ωB97X-D3(BJ) run on gaseous HfCp2H⁺, singlet, cation of: bis(cyclopentadienyl)hydridohafnium finished: E_ZPE = 4.824 eV